aluminum tin telluride Al2SnTe (I-42d), at 600 kelvin by r2SCAN+rVV10 → grain-interior phonon thermal conductivity parallel to a at 100 nm grain size 4.2 W/m-K, b-axis κ_ph within one 100 nm crystallite 4.2 W/m-K, κ_L along c in a single 100 nm grain 3.5 W/m-K
vanadium antimonide V5Sb4 (I4/m) by r²SCAN → V phonon band center 204 cm^-1, Sb phonon band center 129 cm^-1
LaVN3 (P1) by r²SCAN → total (electronic + ionic) dielectric constant 27.2
YAl intermetallic (Cmcm) by r²SCAN → per-axis rms displacement of Y atoms from equilibrium at 298 K 0.092 Å, per-axis rms displacement of Al atoms from equilibrium at 298 K 0.093 Å